Computed values

r²SCAN+rVV10 run on K2PdH5 (space group P4/mmm) finished: volumetric mass density = 2.45 g/cm^3, energy relative to competing phases = 3 meV atom⁻¹, cohesive energy of the solid = 2.56 eV per atom
r²SCAN+rVV10 run on Ba(SeH)I (space group Pnma) finished: volumetric mass density = 4.88 g/cm^3, energy relative to competing phases = 7 meV atom⁻¹, cohesive energy of the solid = 3.58 eV per atom
r²SCAN run on Mg3P2 (space group P-3m1) finished: volumetric mass density = 2.30 g/cm^3, energy relative to competing phases = 38 meV atom⁻¹, cohesive energy of the solid = 3.17 eV per atom; vs experimental value: Mg3P2 (Ia-3): density 2.05 g/cm³
GGA-PBEsol run on LiZr2GaAl4 (space group P4/mmm) finished: volumetric mass density = 4.56 g/cm^3, electronic density of states at the Fermi level N(EF) = 0.25 per eV per atom